Calculated properties

Formula & System & Theory & Remark & Al–O distance (attacked atom to leaving atom) [Å] & Al–N_mol distance at the attacked Al [Å] & Internuclear distance r from the transferred H to the N of the attacking molecule [Å] & Leaving O–transferred H separation [Å] \\
\hline
amorphous Al2O3 & reaction Al-O + NH3 → Al-NH2 + H-O of one molecule with one Al-O bond, at one 1.77 Å bond picked as typical, with the attacked Al bonded to 4 O, and the leaving O to 3 Al at angles of 115° and 118° to the bond, with the molecule beside it, before it reacts & r2SCAN+rVV10 & a learned potential made the glass; other bonds change too & 1.76 & 3.08 & 1.03 & 2.42 \\